Computed values

formula	symmetry	case	functional	remark	longitudinal speed of sound in a polycrystal [km/s]	transverse speed of sound in a polycrystal [km/s]	elastic Debye temperature [K]	expt.
cubic VNi₇	Fm-3m, No. 225	-	MACE-MPA-0 (machine-learned potential)	-	6.359	3.379	503.4	-
cubic Rb₃N	Pm-3m, No. 221	-	CHGNet 0.3.0 (machine-learned potential)	-	2.398	1.375	121.4	-
BaPbHf2O6	Fm-3m	-	SevenNet-l3i5 (machine-learned potential)	-	5.573	3.164	428.4	-
hexagonal manganese diboride	P6/mmm, No. 191	-	PBEsol	not the ground state	9.581	5.666	961.5	Debye temperature 630 K (calorimetric, low temperature, acoustic modes only convention, low-temperature heat capacity)
cubic ZrSc₃N₄	Pm-3m, No. 221	-	PET-MAD-S 1.6 (machine-learned potential)	-	9.316	5.837	848.4	-
orthorhombic Mn₃FeZn₂Al₂	Fmmm, No. 69	-	r2SCAN	-	5.867	3.438	478.7	-
cubic MoZn₆	Fm-3m, No. 225	-	PET-OMat-S (machine-learned potential)	-	4.779	2.754	358.2	-
cubic NbPtCu₄	F-43m, No. 216	-	PET-MAD-S 1.6 (machine-learned potential)	-	5.179	2.711	385.6	-
cubic Ba₄As₂S	Fd-3m, No. 227	-	PET-OMAD-S (machine-learned potential)	-	3.103	1.442	138.4	-
tetragonal SrAg₂Te₂	I4/mmm, No. 139	-	r2SCAN	-	3.093	1.432	158.4	-
Ti6Al2O	Fm-3m	-	r2SCAN	-	7.225	3.844	518.0	-
cubic TiCo₅	F-43m, No. 216	-	PET-OMat-S (machine-learned potential)	-	5.755	2.997	436.6	-
cubic KCaTa₂O₆	Fm-3m, No. 225	-	MACE-MPA-0 (machine-learned potential)	-	6.609	3.588	506.5	-
monoclinic Cd₃Y₄Fe₂	P2/m, No. 10	at the lattice parameters of Mg₃Y₄Fe₂	PBEsol	-	3.532	1.922	223.2	-
NpBi	Fm-3m	-	MACE-MPA-0 (machine-learned potential)	doubtful: the cell is unstable against strain in DFT	2.818	1.605	166.1	-
cubic HfNi₄Zn	F-43m, No. 216	-	PET-OMat-S (machine-learned potential)	-	5.106	2.744	390.5	-
cubic TiPtPb	F-43m, No. 216	at the lattice parameters of HfPtPb	PET-OMAD-S (machine-learned potential)	-	3.574	1.835	218.9	-
cubic SrCu₃Sn₄O₁₂	Im-3, No. 204	-	MACE-MPA-0 (machine-learned potential)	-	6.480	3.472	506.6	-
LaB6	Pm-3m	-	PET-OMat-S (machine-learned potential)	-	8.418	5.080	769.8	Debye temperature 885 K
ZrIrCo4	F-43m	-	PBEsol	-	5.596	2.861	411.6	-
MnPd11	Immm	-	PBEsol	not the ground state	4.852	2.266	311.7	-
cubic CoAg₇	Fm-3m, No. 225	-	PET-OMat-S (machine-learned potential)	not the ground state	3.527	1.570	204.9	-
tetragonal Al₄As₃Sb	I-42m, No. 121	-	MACE-MPA-0+D3(BJ) (machine-learned potential)	-	5.591	2.862	331.1	-
monoclinic Ag₂Sb₂MnTe₆	C2/m, No. 12	-	r2SCAN	-	3.095	1.617	175.6	-